Q: What does r²SCAN+rVV10//rev-vdW-DF2 give for decomposition of adsorbed CH2C to adsorbed CH2 and adsorbed atomic carbon on the Ir(111) surface (remark: the same calculation in rev-vdW-DF2 missed its lab check; further bonds break past the saddle)?
A: The activation barrier relative to the adsorbed reactant is 1.92 eV.

Task: estimate the RPBE//rev-vdW-DF2 result for SiHCl3* → SiHCl2* + Cl* on Co(0001) (remark: it probably has a faster way to split; the saddle is mainly another motion than the bond's breaking; a reactant or product has no intact minimum; further bonds break past the saddle; the reactant is unbound in this method, so this means little).
Answer: activation barrier relative to the adsorbed reactant 0.94 eV